r2SCAN+rVV10 run on amorphous carbon hydrogenated to 36 at.% H (model composition C96H54), reaction C=C + NH3 → C(NH2)-CH of one molecule with one C=C bond, at one 1.36 Å bond picked for a low transition state, with the attacked C bonded to 3 C, and the double bond's other C to 3 C at angles of 117° and 124° to the bond, in the product (remark: the glass is a bond-switching model) finished: Bader charge on the attacked C atom = 0.38 e, Bader charge, other C of the double bond = 0.03 e, Bader charge of the nitrogen from the molecule = -1.16 e, Bader charge of the transferred hydrogen = 0.02 e